First-principles data

compound & space group & case & functional & remark & surface energy [J/m2] \\
\hline
tetragonal ZnO (100) surface & #87 & film thickness 8.2 Å & r2SCAN & - & 0.7 \\
rhombohedral LaCsSTe (11-20) surface & #160 & film thickness 11.2 Å & r2SCAN & - & 0.5 \\
hexagonal Ni$_{3}$Pt$_{3}$Mo (0001) surface & #176 & film thickness 10.7 Å & SevenNet-l3i5 (machine-learned potential) & - & 1.7 \\
Mo2Zn & P-3m1 & (10-10) surface, 15.3 Å film & r2SCAN+D3(BJ) & - & 3.7 \\
tetragonal Ta$_{8}$Ti (100) surface & #139 & film thickness 4.9 Å & HSEsol & doubtful: it includes the strain energy of another functional's geometry & 2.8 \\
monoclinic Zn$_{3}$NiPt (010) surface & #15 & film thickness 13.6 Å & HSE12 & doubtful: it includes the strain energy of another functional's geometry & 0.9 \\
W5Mo4 & C2/m & (100) surface, 9.4 Å film & r2SCAN & - & 4.1 \\
Ag3Cu2 & P4/mmm & (110) surface, 8.0 Å film & PBEsol & - & 1.3 \\
orthorhombic IrMgP (100) surface & #62 & film thickness 9.5 Å & HSE06 & doubtful: it includes the strain energy of another functional's geometry & 1.4 \\
hexagonal ZnMg$_{5}$ (11-20) surface & #187 & film thickness 7.8 Å & r2SCAN & - & 0.7 \\
wurtzite MnSe (10-10) surface & - & film thickness 14.3 Å & PBEsol+U & not the ground state; doubtful: it includes the strain energy of another functional's geometry & 0.4 \\
tetragonal NiPd$_{2}$CoFe$_{4}$ (110) surface & #99 & film thickness 7.5 Å & r2SCAN & doubtful: it includes the strain energy of another functional's geometry & 2.1 \\
orthorhombic Pd$_{2}$MgAs (001) surface & #62 & film thickness 8.4 Å & PET-MAD-S 1.6 (machine-learned potential) & - & 1.0 \\
monoclinic Cu$_{5}$Ge (100) surface & #12 & film thickness 7.6 Å & r2SCAN+SOC & doubtful: it includes the strain energy of another functional's geometry & 1.5 \\
rhombohedral IrKS$_{2}$ (11-20) surface & #166 & film thickness 9.3 Å & r2SCAN & - & 1.0 \\
L21 AlNi$_{2}$Ta (110) surface & - & film thickness 10.5 Å & PBEsol & - & 2.3 \\
ScZr2Zn5 & I4/mmm & (100) surface, 11.1 Å film & LDA & doubtful: it includes the strain energy of another functional's geometry & 2.0 \\
SrRhCoAs2 & I-4m2 & (100) surface, 3.9 Å film & HSE06 & doubtful: it includes the strain energy of another functional's geometry & 0.7 \\
BaCu4P2 & C2/m & (110) surface, 7.6 Å film & PBEsol & - & 1.0 \\
L12 Pd$_{3}$V (111) surface & - & film thickness 11.1 Å & r2SCAN & - & 1.6 \\
hexagonal YSeF (11-20) surface & #194 & film thickness 7.9 Å & HISS & doubtful: it includes the strain energy of another functional's geometry & 0.7 \\
monoclinic Co$_{2}$La$_{6}$N (010) surface & #12 & film thickness 5.7 Å & r2SCAN & doubtful: it includes the strain energy of another functional's geometry & 0.7 \\
orthorhombic Hg$_{3}$STe$_{2}$ (100) surface & #36 & film thickness 13.4 Å & HSE03 & doubtful: it includes the strain energy of another functional's geometry & 0.1 \\
orthorhombic TaTiB$_{3}$ (001) surface & #63 & film thickness 6.1 Å & r2SCAN & - & 3.9 \\
BaIr2Sn2 & P4/nmm & (100) surface, 6.8 Å film & PBEsol & - & 1.0 \\
tetragonal Ni$_{2}$SrP$_{2}$ (100) surface & #139 & film thickness 11.7 Å & MACE-MPA-0 (machine-learned potential) & - & 1.0 \\
ScNi2P2 & I4/mmm & (100) surface, 5.6 Å film & vdW-DF & doubtful: it includes the strain energy of another functional's geometry & 1.5 \\
monoclinic NiCo2Se4 & C2/m & (001) surface, 5.3 Å film & TM & doubtful: it includes the strain energy of another functional's geometry & 0.9 \\
LaPtGe3 & P2/m & (100) surface, 12.7 Å film & HSE06 & doubtful: it includes the strain energy of another functional's geometry & 1.1 \\
cubic CoKRb$_{2}$H$_{6}$ (110) surface & #225 & film thickness 5.9 Å & HSE06 & - & 0.4 \\
Ag3AsS4 & I-42m & (100) surface, 5.6 Å film & r2SCAN & - & 0.4 \\
monoclinic Sr$_{6}$SeTe$_{5}$ (010) surface & #12 & film thickness 6.9 Å & HSE12s & doubtful: it includes the strain energy of another functional's geometry & 0.6 \\